Calculated properties

r2SCAN+rVV10 predicts that Mg3SeS2 in Cmcm has a compression modulus of 76 GPa.

r2SCAN+U+rVV10 gives MnGaAsF12 in P1 (remark: the magnetic order is undecided) a magnetic moment per atom of 0.20 μB per atom.

the study of adsorption in HSE06 (starting from r2SCAN's structures) gives the (100) face of ReZr7N8 in Fm-3m an energy of hydrogen adsorption with the Heyd–Scuseria–Ernzerhof (HSE06) functional of -1.34 eV.

HSE06, as a correction to r2SCAN+rVV10 predicts that the (010) surface of AlSi7C7N in Pmn21 (remark: from the mean of two faces 0.3 eV apart; about 0.3 eV less on a face of like energy) has a HSE06 ionization potential of 6.03 eV and an EA (HSE06) of 2.75 eV.

r2SCAN meta-GGA predicts that Ti2V4Ge3C4 in P-6m2 has an average volume per atom of 11.8 Å³/atom.

r2SCAN meta-GGA gives BeZnO2 in P41212 a ΔEf of -2.25 eV atom⁻¹.

r2SCAN meta-GGA gives Ni3Ge2 in P-6m2 an energy above the convex hull of competing phases of 48 meV/atom and an electronic density of states at the Fermi level N(EF) of 0.43 per eV per atom.

r2SCAN meta-GGA gives CrDy2O6 in C2/c (remark: 4f moments left out) a magnetic moment per atom of 0.00 μB per atom.

r2SCAN meta-GGA gives orthorhombic BeSiN2 in Pna21 a self-trapped hole (STH) binding energy of 0.15 eV and a STH level depth of 1.30 eV.

r2SCAN meta-GGA predicts that Th2CuN3 in Immm has an average volume per atom of 14.7 Å³/atom.

r2SCAN meta-GGA gives the (14-50) face of Ru7Ti6Mg in R-3 a surface formation energy of 2.69 J m⁻².

vdW-DF3-opt2 gives Tl2Ge7S8 in P21/c an exfoliation energy normalised by in-plane area of 20.8 meV Å⁻².

r2SCAN+rVV10 gives the (110) surface of Ag2HgSnSe3S in Cm a CBM depth below vacuum (semi-local functional) of 5.32 eV and a depth of the valence band maximum below the vacuum level in semilocal DFT of 5.44 eV.

G₀W₀@r2SCAN predicts that ScY3O6 in R-3 has a calculated Eg^QP (G₀W₀) of 6.81 eV.

r2SCAN+rVV10 predicts that Ga10Ir2La5SrBa2 in R-3m has a magnetic moment per atom of 0.00 μB per atom.

r2SCAN meta-GGA gives the (111) face of A15 OsMo3 a work function Φ of 4.23 eV.

r2SCAN meta-GGA gives the (0001) face of Sc3Cs4O6 in P-31m a surface formation energy of 0.16 J m⁻².

RPBE predicts that the (0001) surface of BiSb2Te4 in R-3m has a CO adsorption energy (RPBE) of -0.01 eV, a COOH adsorption energy (RPBE) of 0.08 eV and a ΔE_CO* − ΔE_COOH* calculated with RPBE of -0.09 eV.

r2SCAN meta-GGA predicts that ZrCaSb2 in Fd-3m has an average volume per atom of 28.3 Å³/atom.

r2SCAN+rVV10 predicts that CsSi3P2 in Fdd2 has an average volume per atom of 24.3 Å³/atom.

r2SCAN meta-GGA predicts that Be4AuCu in F-43m has a ΔEf of -0.18 eV atom⁻¹.

r2SCAN meta-GGA predicts that Co3Ni2Ga4Ge2 in Immm has a largest site-resolved magnetic moment of 1.23 μ_B, a magnetization of 0.00 T, an absolute spin polarisation at the Fermi level of 0.00 % and a ferromagnetic stabilization energy relative to the lowest competing magnetic order of -8 meV per magnetic atom.

r2SCAN+rVV10 gives Mg2CdF6 in Pbcn a shear modulus G of 36 GPa and a modulus of elasticity of 93 GPa.

r2SCAN+rVV10 gives PbK4I6 in R-3c a D_calc of 4.01 g/cm³, an energy above the convex hull of competing phases of 17 meV/atom and an atomization energy per atom of 2.83 eV atom⁻¹.